RbKRuF₆ [P312] | r2SCAN | hole mass (along c) 39 m_e
Cs₃Pb₂PaS₆ [C2/m] | r2SCAN+rVV10 | hole mass (at 3° from a) 0.63 m_e | hole mass (along b) 0.74 m_e | hole mass (at 3° from the normal to the ab plane) 16 m_e
C₈H₂₀Cl₂N₂O₃Pt [P1̄] | r2SCAN+rVV10 | hole mass (at 2° from [011]) 13 m_e | hole mass (at 25° from [110]) 24 m_e
AgCd₃Zr₃F₂₀ [P6₃/m] | r2SCAN | hole mass (along c) 0.21 m_e